Simulation summary

Calculations on the (001) surface of Y3Ni2Si2 in Immm (no spin) with r²SCAN yield an E_vac − E_F of 2.8 eV.
With r²SCAN, we obtain for the (110) surface of Co3SnB in Pm-3m an E_vac − E_F of 4.2 eV.